## Sn3Pb2Si3 (P3m1), +1% biaxial strain in the (10-10) plane, other dimensions held
r²SCAN results
calculated band-gap energy: 0.00 eV

## V2Ru (C2/m)
PBEsol results
calculated band-gap energy: 0.00 eV